DFT results

At the LDA level, MoMn$_{2}$Al$_{5}$ (I4/mmm, no. 139) shows a magnetization M of 0.53 μB/atom. According to PBEsol, K3CeSb2S8 (P21/c) has a magnetization M of 0.07 μB/atom. At the PBEsol level, CaRuO4 (I41/amd) (-3% biaxial strain in the (001) plane, other dimensions held) shows a magnetization M of 0.00 μB/atom. At the PBEsol level, Mn$_{5}$Fe$_{6}$Si (Immm, no. 71) shows a magnetization M of 1.23 μB/atom. At the PBEsol level, Co$_{4}$Ga$_{3}$Sn (R$\bar{3}$m, no. 166) shows a magnetization M of 0.21 μB/atom. At the PBEsol level, MnNi$_{5}$Ga$_{4}$ (P4/mmm, no. 123) shows a magnetization M of 0.41 μB/atom. According to HSE12, VZnCd$_{2}$Pb$_{3}$ (C2/m, no. 12) (in the VZnCd$_{2}$Ga$_{3}$ lattice) has a magnetization M of 0.37 μB/atom. At the r2SCAN level, Ir5CoAl4 (P4/mmm) (at 5 GPa) shows a magnetization M of 0.28 μB/atom. According to r2SCAN, V3Ir3Ge2Si (P-62m) has a magnetization M of 0.66 μB/atom. At the r2SCAN level, CrCo$_{2}$Sn (Fm$\bar{3}$m, no. 225) shows a magnetization M of 1.02 μB/atom. At the r2SCAN level, Mn$_{4}$Pd$_{8}$MgInBi$_{2}$ (C2/m, no. 12) shows a magnetization M of 1.14 μB/atom. At the r2SCAN level, MnGeTe$_{4}$ (C2/m, no. 12) shows a magnetization M of 0.44 μB/atom. At the r2SCAN level, Ba$_{3}$Mn$_{2}$FeO$_{9}$ (P3m1, no. 156) (biaxial ε$_{∥}$ = +1.5%, (0001) plane) shows a magnetization M of 0.27 μB/atom. According to r2SCAN, Ru$_{3}$CoAgAl$_{4}$ (Fmm2, no. 42) has a magnetization M of 0.31 μB/atom. At the PBEsol level, Li$_{14}$MnCuO$_{9}$ (P3, no. 143) (biaxial ε$_{∥}$ = +3%, (0001) plane) shows a magnetization M of 0.16 μB/atom. At the r2SCAN+rVV10 level, La$_{2}$FeGaC (P4/mmm, no. 123) shows a magnetization M of 0.24 μB/atom. According to rVV10, C$_{8}$H$_{12}$Cl$_{4}$N$_{4}$O$_{2}$V$_{2}$ (P$\bar{1}$, no. 2) has a magnetization M of 0.06 μB/atom. At the r2SCAN level, CrCoFe$_{6}$Pt$_{2}$Ni$_{6}$ (Cm, no. 8) shows a magnetization M of 1.75 μB/atom. According to PBEsol, SrV10O15 (Cmce) (+3% uniaxial strain along [010], other dimensions held) has a magnetization M of 0.23 μB/atom. At the LC-ωPBE level, O (P41212) (at 6 GPa) shows a magnetization M of 1.00 μB/atom. At the PBEsol level, InMgTiCl$_{6}$ (P312, no. 149) shows a magnetization M of 0.11 μB/atom. According to r2SCAN, TiFe$_{2}$Zn (P4/mmm, no. 123) (remark: doubtful) has a magnetization M of 0.77 μB/atom. According to MS-B86bl, Co$_{5}$PdAl$_{6}$ (Cmmm, no. 65) (uniaxial [010] strain of +1.5%) has a magnetization M of 0.17 μB/atom. According to r2SCAN, BiMnF$_{6}$ (R$\bar{3}$, no. 148) has a magnetization M of 0.50 μB/atom.